First-principles data

Crystal & Case & Method & Remark & Result \\
\hline
O vacancy filled by one H in amorphous In-Ga-Zn oxide, In:Ga:Zn atomic ratio 2:1:1 & charge 0, with H bonded to In at 1.78 Å, In at 2.12 Å, and 2.61 Å from the nearest O & DFT (r2SCAN) & a learned potential made the glass & Bader charge of H -0.44 e \\
amorphous SiO$_{2}$ surface with an OH density of 4.1 nm⁻² & reaction O-H* + Si(nPr)(OMe)3 → O-Si(nPr)(OMe)2* + MeOH (Si(nPr)(OMe)3 = trimethoxy(propyl)silane), 1.45 nm² cell & r2SCAN+rVV10 & one patch of a glass that a learned potential made; the slab has a lower form & atoms-in-molecules (AIM) charge of the reacting H atom at the transition state 0.66 e; atoms-in-molecules (AIM) charge of the reacting Si atom at the transition state 3.20 e \\
the reaction Ru(CH2CHCH2)2(cod)* + O* → Ru(CH2CHCH2)2* + cyclo[CH(O)CH2CH2CHCHCH2CH2CH]* on Ru(0001) & cod: 1,5-cyclooctadiene & RPBE//rev-vdW-DF2 & only an estimate, as no saddle converged & barrier height from the separately adsorbed reactants 1.57 eV \\
gas-phase Pt–H bond cleavage in PtH⁻ yielding Pt⁻ + H & - & ωB97M-V//ωB97X-D3(BJ) & not checked against measurements; unsure, as CCSD(T) disagrees; includes a large, rough spin-orbit shift & D(0 K) 2.78 eV \\